Simulation summary

| crystal | space group | case | functional | remark | substitutional energy [eV] |
|---|---|---|---|---|---|
| Ag<sub>2</sub>In<sub>2</sub>S<sub>3</sub>Te | C2, No. 5 | P<sub>S</sub> (site 2 of 2), on 1 of 12 sublattice sites | r²SCAN+rVV10 | doubtful: it includes the strain energy of another functional's geometry | 1.7 |